First-principles data

* wurtzite GaN, (10-10) plane strained biaxially by +3%, remaining dimensions unchanged: r2SCAN meta-GGA energy relative to the unstrained structure 28.51 meV atom⁻¹, half-trace of the in-plane stress tensor (compression negative) 12.56 GPa
* rhombohedral FrKI2 (R-3m), biaxially strained by -1.5% in the (0001) plane: r2SCAN meta-GGA lattice parameter along the a axis 5.188 Å, lattice parameter c 26.88 Å, ρ 4.103 g/cc, average nearest-neighbour interatomic distance 3.664 Å, min. K–1NN distance 3.581 Å, distance from K to its farthest first-shell neighbor 3.581 Å
* monoclinic Ir5RhSi4 (C2/m): MS-PBEl average DOS within approximately ±0.2 eV of the Fermi level 0.217 states/eV per atom
* orthorhombic SrZnO2 (Pnma), at p = 8 GPa: DFT (PBEsol) lowest zone-centre optic mode frequency (negative when imaginary) 40.21 1/cm
* Ag3AuSe2 (R32), -2% uniaxial strain along [11-20]: r2SCAN+SOC energy relative to the unstrained structure 0.612 meV atom⁻¹, longitudinal stress in uniaxial tension (+) or compression (−) -0.429 GPa
* cubic LuIrCoIn (F-43m): PBEsol+DMFT largest long-lived d-shell local moment in the paramagnetic state 0.378 μ_B, largest instantaneous d-shell magnetic moment 1.482 μ_B, quasiparticle mass enhancement 1.747
* Fr2Ag5AuS4 (C2/m): PET-MAD-S 1.6 (machine-learned potential) (remark: doubtful: it relaxed to a cell whose proportions differ from the given one's by over 8%) arithmetic mean of the Voigt and Reuss shear moduli 7.28 GPa, VRH Young's modulus 18.30 GPa, highest Gamma-point phonon wavenumber of the calculated cell 331.0 1/cm, energy relative to the composition-weighted average of FrAg3S2 and FrAu3S2 in their P-3m1 forms -5.730 meV atom⁻¹, Poisson's ratio (Voigt–Reuss–Hill average) 0.256, polycrystalline longitudinal sound velocity 1.971 km s⁻¹
* rhombohedral ordered Ga0.8Al0.2As (R3m): PET-MAD-S 1.6+D3(BJ) (machine-learned potential) cell volume per atom 22.5 Å³ per atom
* K2CdSnS4 (I-42m), +0.5% biaxial strain in the (110) plane: r2SCAN meta-GGA lowest zone-centre optic mode frequency (negative when imaginary) 66.11 1/cm, mean high-frequency relative permittivity 4.475, directionally averaged long-wavelength refractive index 2.115
* tetragonal ordered InSb0.5P0.5 (P-4m2): r2SCAN meta-GGA E_f -0.25 eV atom⁻¹
* orthorhombic SrO3 (Aea2), +3% shear, axes [100] and [010]: HSE06 hybrid DFT calculated bandgap energy 4.42 eV
* triclinic ordered InI0.5Br0.5 (P-1): rVV10 ρ 4.454 g/cc, average nearest-neighbour interatomic distance 2.897 Å, lattice parameter along the a axis 5.602 Å, lattice constant b 6.213 Å, lattice parameter c 10.90 Å, mean first-shell distance at the In site 2.953 Å
* B2 WMo (Pm-3m): GAM average DOS within approximately ±0.2 eV of the Fermi level 0.489 states/eV per atom, mean Fermi velocity ⟨v_F⟩ 5.840 10⁵ m/s, total energy with respect to the Cmmm structure -9.65 meV atom⁻¹
* SrGaAlS4 (P4/nbm): DFT (PBEsol) orientationally averaged effective hole mass (harmonic average) 0.871 m_0, arithmetic mean of the Voigt and Reuss shear moduli 23.84 GPa, VRH Young's modulus 59.33 GPa, elastic stiffness c11 64.02 GPa, elastic stiffness c12 20.62 GPa
* AuAl (P213): optB88-vdW average DOS within approximately ±0.2 eV of the Fermi level 0.194 states/eV per atom
* Ga3AlPAs3 (Pmm2), +0.75% uniaxial strain along [010]: r2SCAN+D3(BJ) calculated lowest direct bandgap 1.405 eV
* orthorhombic AuCu2Sn (Amm2): DFT (PBEsol) bulk modulus 120 GPa
* tetragonal Ag2Cu (I4/mcm): DFT (PBEsol) E_f 0.12 eV atom⁻¹
* Zn3PI3 (Pm), -2.4% uniaxial strain along [100]: r2SCAN meta-GGA distance from Zn to its farthest first-shell neighbor 2.311 Å, ⟨ε_⊥⟩ 0.452 %
* trigonal Be5CdTe6 (P31m): r2SCAN+D3(BJ)-ATM+SOC cell volume per atom 24.1 Å³ per atom
* rhombohedral AgInSe2 (R-3m), [1-100] axis strained uniaxially by -0.75%: r2SCAN meta-GGA lattice parameter along the a axis 3.944 Å, lattice parameter c 19.95 Å, ρ 7.022 g/cc, average nearest-neighbour interatomic distance 2.794 Å, min. Se–1NN distance 2.771 Å, distance from Se to its farthest first-shell neighbor 2.869 Å; vs measured: AgInSe2 (α-NaFeO2 type, R-3m): a = 3.947, c = 19.884 Å (300 K, high-pressure phase, metastable at 1 bar); unstrained AgInSe2 (chalcopyrite, I-42d): density = 5.81 g/cm³ (X-ray)
* Zn2STe (P3m1): MACE-MPA-0 (machine-learned potential) lowest zone-centre optic mode frequency (negative when imaginary) 30.07 1/cm
* rhombohedral KNaPb2Br6 (R3), [1-100] axis strained uniaxially by +2.4%: BEEF-vdW energy relative to the unstrained structure 0.868 meV atom⁻¹, longitudinal stress in uniaxial tension (+) or compression (−) 0.300 GPa
* Sc2C (P-3m1): HSE06+D3(BJ) cell volume per atom 17.1 Å³ per atom